First-principles data

We ran DFT (PBE) on Al<sub>6</sub>PAs<sub>5</sub> in Pm, no. 6 (remark: doubtful: it includes the strain energy of another functional's geometry) and found that its formation energy is -0.5 eV/atom.
When ordered SnS<sub>0.75</sub>Se<sub>1.25</sub> in Cm, no. 8 (Cm ordering, 54% unlike pairs) is calculated with PBE+D3(BJ), the formation energy is -0.4 eV/atom.
We ran PET-OMat-S (machine-learned potential) on ZrSiCSn in Pmm2, no. 25 and found that its formation energy is 0.3 eV/atom.
We ran PBE+U on Rb5Mn3O6 in I-42d and found that its formation energy is -1.6 eV/atom.